Calculated properties

Crystal  Space group  Theory  Remark  ΔHf [eV atom⁻¹]
LiZnCl3  Cmc21  PET-OMat-S (machine-learned potential)  doubtful: it includes the strain energy of another functional's geometry  -1.6